r²SCAN predicts that CaMg2Bi2 (space group P-3m1, #164) has an elastic-constant Debye temperature T_D of 226.9 K.